Computed values

With r2SCAN+rVV10, we obtain for Cs3Er2Br9 (space group R-3c, #167) a phonon free energy Fph(50 K) of 14 meV/atom, a phonon free energy Fph(100 K) of 4 meV/atom, a phonon free energy Fph(200 K) of -32 meV/atom, a phonon free energy Fph(298 K) of -80 meV/atom, a phonon free energy Fph(600 K) of -270 meV/atom and a phonon free energy Fph(1000 K) of -582 meV/atom.

Calculations on MgCoPdO4 (space group Imma, #74) with r2SCAN+U yield a phonon free energy Fph(50 K) of 70 meV/atom, a phonon free energy Fph(100 K) of 69 meV/atom, a phonon free energy Fph(200 K) of 62 meV/atom, a phonon free energy Fph(298 K) of 48 meV/atom, a phonon free energy Fph(600 K) of -29 meV/atom and a phonon free energy Fph(1000 K) of -188 meV/atom.

Calculations on ScInF6 (space group R-3) with r2SCAN yield a phonon free energy Fph(50 K) of 50 meV/atom, a phonon free energy Fph(100 K) of 48 meV/atom, a phonon free energy Fph(200 K) of 34 meV/atom, a phonon free energy Fph(298 K) of 12 meV/atom, a phonon free energy Fph(600 K) of -95 meV/atom and a phonon free energy Fph(1000 K) of -295 meV/atom.

Calculations on NH4(HF)4F (space group I41/a, #88) with r2SCAN+rVV10 yield a phonon free energy Fph(50 K) of 201 meV/atom, a phonon free energy Fph(100 K) of 199 meV/atom, a phonon free energy Fph(200 K) of 190 meV/atom, a phonon free energy Fph(298 K) of 176 meV/atom, a phonon free energy Fph(600 K) of 108 meV/atom and a phonon free energy Fph(1000 K) of -21 meV/atom.

Calculations on strontium diiodide (SrI2) (space group Pnma, #62) with r2SCAN+rVV10 yield a phonon free energy Fph(50 K) of 13 meV/atom, a phonon free energy Fph(100 K) of 3 meV/atom, a phonon free energy Fph(200 K) of -32 meV/atom, a phonon free energy Fph(298 K) of -80 meV/atom, a phonon free energy Fph(600 K) of -270 meV/atom and a phonon free energy Fph(1000 K) of -582 meV/atom.

Calculations on Ba3InS4Cl (space group I4/mcm, #140) with r2SCAN+rVV10 yield a phonon free energy Fph(50 K) of 26 meV/atom, a phonon free energy Fph(100 K) of 21 meV/atom, a phonon free energy Fph(200 K) of -3 meV/atom, a phonon free energy Fph(298 K) of -39 meV/atom, a phonon free energy Fph(600 K) of -190 meV/atom and a phonon free energy Fph(1000 K) of -449 meV/atom.

With r2SCAN, we obtain for 4H-carborundum a phonon free energy Fph(50 K) of 112 meV/atom, a phonon free energy Fph(100 K) of 112 meV/atom, a phonon free energy Fph(200 K) of 110 meV/atom, a phonon free energy Fph(298 K) of 104 meV/atom, a phonon free energy Fph(600 K) of 58 meV/atom and a phonon free energy Fph(1000 K) of -51 meV/atom.

With r2SCAN+U, we obtain for Li2CoW2O8 (space group P-1) a phonon free energy Fph(50 K) of 73 meV/atom, a phonon free energy Fph(100 K) of 72 meV/atom, a phonon free energy Fph(200 K) of 64 meV/atom, a phonon free energy Fph(298 K) of 49 meV/atom, a phonon free energy Fph(600 K) of -31 meV/atom and a phonon free energy Fph(1000 K) of -192 meV/atom.

Calculations on calcium thioaluminate (CaAl2S4) (space group Fddd, #70) with r2SCAN yield a phonon free energy Fph(50 K) of 48 meV/atom, a phonon free energy Fph(100 K) of 46 meV/atom, a phonon free energy Fph(200 K) of 33 meV/atom, a phonon free energy Fph(298 K) of 11 meV/atom, a phonon free energy Fph(600 K) of -96 meV/atom and a phonon free energy Fph(1000 K) of -296 meV/atom.

Calculations on CuNiAuO4 (space group Imma) with r2SCAN+U yield a phonon free energy Fph(50 K) of 57 meV/atom, a phonon free energy Fph(100 K) of 56 meV/atom, a phonon free energy Fph(200 K) of 46 meV/atom, a phonon free energy Fph(298 K) of 27 meV/atom, a phonon free energy Fph(600 K) of -66 meV/atom and a phonon free energy Fph(1000 K) of -247 meV/atom.

With r2SCAN, we obtain for Ba2PdH4 (space group Pnma, #62) a phonon free energy Fph(50 K) of 86 meV/atom, a phonon free energy Fph(100 K) of 82 meV/atom, a phonon free energy Fph(200 K) of 68 meV/atom, a phonon free energy Fph(298 K) of 46 meV/atom, a phonon free energy Fph(600 K) of -53 meV/atom and a phonon free energy Fph(1000 K) of -235 meV/atom.

Calculations on Sr2MnHfO6 (space group I4/m) with r2SCAN+U yield a phonon free energy Fph(50 K) of 60 meV/atom, a phonon free energy Fph(100 K) of 59 meV/atom, a phonon free energy Fph(200 K) of 48 meV/atom, a phonon free energy Fph(298 K) of 29 meV/atom, a phonon free energy Fph(600 K) of -65 meV/atom and a phonon free energy Fph(1000 K) of -246 meV/atom.